Simulation summary

formula; symmetry; theory; mean density of states in a window of roughly ±0.4 eV centred on E_F [states/eV per atom]; mixing enthalpy with respect to P63/mmc TaPbSe2 and P63/mmc TaPbS2 [meV per atom]
ordered TaPbSe0.25S1.75; Cm; r²SCAN; 0.338; 1.840